Calculated properties

* gallium nitride, manganese-arsenic pair (Mn_Ga–As_N), charge -1, spin 5/2, about C3v symmetry, nucleus: Ga with 3 N at 1.94 to 1.95 Å and 1 As at 2.25 Å, 3.84 Å from the atom with the most spin, mean of 3 alike: PBEsol on HSE06 geometries (remark: the isotropic part lacks core polarization) ⁶⁹Ga isotropic hyperfine coupling 14.8 MHz, dipolar hyperfine coupling T(⁶⁹Ga) (A∥ = A_iso + 2T) 0.96 MHz